r2SCAN+SOC predicts that Y2(CN2)3 (yttrium carbodiimide) (space group R-3c, No. 167) has a r2SCAN+SOC band gap of 4.40 eV.
r2SCAN predicts that In3NpF7 (space group Cm) has a hole effective mass along the b axis of 1.9 m₀, a hole effective mass m_h* at 11° to the [10−1] axis of 2.0 m₀ and a hole effective mass m_h* at 12° to the [101] axis of 5.0 m₀.